{"compound": "hexagonal copper uranium selenide Cu2U3Se7", "space_group": "P6_3, #173", "method": "DFT-r2SCAN", "modulus of rigidity (G) [GPa]": 37.5, "elastic modulus [GPa]": 95.1, "ν": 0.27, "density ρ [g cm⁻³]": 8.52, "bulk modulus B [GPa]": 67.8, "A^U": 0.20}
{"compound": "tetragonal Sc-Hf-Pd compound ScHfPd6", "space_group": "P4/mmm, #123", "method": "DFT-r2SCAN", "modulus of rigidity (G) [GPa]": 83.2, "elastic modulus [GPa]": 216, "ν": 0.30, "density ρ [g cm⁻³]": 11.4, "bulk modulus B [GPa]": 177, "A^U": 0.34}
{"compound": "monoclinic barium silver gallium sulfide Ba2AgGaS4", "space_group": "P2_1/c, #14", "method": "r2SCAN+rVV10", "modulus of rigidity (G) [GPa]": 20.8, "elastic modulus [GPa]": 54.9, "ν": 0.32, "density ρ [g cm⁻³]": 4.73, "bulk modulus B [GPa]": 48.2, "A^U": 1.0}
{"compound": "weberite-type Na2NiGaF7", "method": "r2SCAN+U", "modulus of rigidity (G) [GPa]": 38.1, "elastic modulus [GPa]": 96.7, "ν": 0.27, "density ρ [g cm⁻³]": 3.79, "bulk modulus B [GPa]": 69.0, "A^U": 0.16}